First-principles data

Compound	Space group	Method	Remark	Volume [Å³ per atom]
chromium cadmium aluminum fluoride CrCdAlF6	P312	DFT-PBEsol	doubtful: it relaxed to a cell whose proportions differ from the given one's by over 8%	15